DFT results

Q: What does r2SCAN+rVV10 give for Ag2CuSbS4(001) (No. 121)?
A: The surface energy σ is 0.52 J m-2.

Task: estimate the RPBE result for CoNi3Si8(111) (No. 221) (no spin).
Answer: surface energy σ 0.97 J m-2